According to LDA, Ag$_{3}$Rh$_{3}$Cu$_{6}$Al$_{4}$ (space group No. 8) (remark: doubtful: it includes the strain energy of another functional's geometry) has a ΔH$_{f}$ of -0.3 eV atom⁻¹. According to TM, LaCoIn5 (space group P4/mmm) has a computed band gap of 0.0 eV. At the PET-OMat-S (machine-learned potential) level, Au$_{2}$InSb (space group No. 11) (ordered, space group P21/m, 40% unlike pairs) shows a V/N of 23 Å3/atom. According to PBEsol, Co$_{5}$Ni$_{4}$ (space group No. 139) has a V/N of 10 Å3/atom. According to SCAN+rVV10, Co$_{2}$Pt$_{2}$NiAl$_{5}$ (space group No. 38) has a total magnetic moment per atom of 0.2 μB/atom. According to r2SCAN, Li$_{2}$CdSiS$_{2}$Se$_{2}$ (space group No. 9) ((001) plane strained biaxially by +1.5%) has a longest Li–X distance (X = first-shell neighbor) of 2.584 Å and a (001) out-of-plane strain of -0.898 %. According to HSE06, Ca$_{2}$ZrO$_{4}$ (space group No. 139) has a computed minimum direct band gap of 5.040 eV and a hole effective mass m$_{h}$* harmonically averaged over directions of 1.333 m_e. At the r2SCAN level, CoNiSi (space group No. 62) (5 GPa) shows a V/N of 10 Å3/atom. According to r2SCAN, WVO$_{4}$ (space group No. 109) has a lattice constant a of 6.690 Å, a unit-cell edge length c of 5.611 Å, a mass per unit volume of 7.902 g/cm3, an average distance from each atom to its closest neighbor of 1.930 Å, a smallest first-neighbour distance of vanadium of 1.882 Å and a longest V–X distance (X = first-shell neighbor) of 2.124 Å. According to PET-MAD-S 1.6 (machine-learned potential), Sb3AsS3 (space group P21/m) has a ΔH$_{f}$ of -0.2 eV atom⁻¹. At the MACE-MPA-0 (machine-learned potential) level, Mg$_{2}$Pb$_{3}$Se$_{4}$Te (space group No. 44) (remark: without LO-TO splitting) shows a highest Γ-point phonon frequency of 243 1/cm. At the PET-MAD-S 1.6 (machine-learned potential) level, Ag$_{2}$HgZrS$_{2}$Te$_{2}$ (space group No. 5) shows a bulk modulus K of 44 GPa. At the PBEsol level, Nb$_{3}$Co$_{8}$Zn (space group No. 156) shows a density of states within about 0.4 eV of the Fermi energy of 1.266 states/eV per atom, a spin polarisation of the electronic states near the Fermi level of -7.87 % and a maximum local spin moment of 0.529 μ_B. According to MACE-MPA-0 (machine-learned potential), BaMgCo$_{5}$P$_{2}$ (space group No. 123) has a V/N of 15 Å3/atom. At the MACE-MPA-0 (machine-learned potential) level, Pb$_{2}$ZnS$_{2}$Se (space group No. 36) shows a V/N of 30 Å3/atom. At the vdW-DF-C09 level, GaAlSe$_{2}$ (space group No. 140) (remark: doubtful: it includes the strain energy of another functional's geometry) shows a ΔH$_{f}$ of -0.7 eV atom⁻¹.